DFT results

Compound	Symmetry	Functional	Remark	Energy of mixing from Nb2InC and Nb2AlC in the R3m structure [meV/atom]
Nb$_6$AlIn$_2$C$_3$	No. 8	r2SCAN+SOC	doubtful: it includes the strain energy of another functional's geometry	10.10